Compound, Space group, System, Theory, Magnetic moment [μB per atom], measured
gamma-HMnO2, P2_1/c, at 4 GPa, PBEsol, 0.00, -
vanadium dioxide, Pnma, -, PW91, 0.33, -
La2CoSnO6, Fm-3m, at 2.5 GPa, r2SCAN, 0.30, -
alpha-iron, -, -, PBE, 2.21, saturation moment per atom = 2.22 μB (bulk)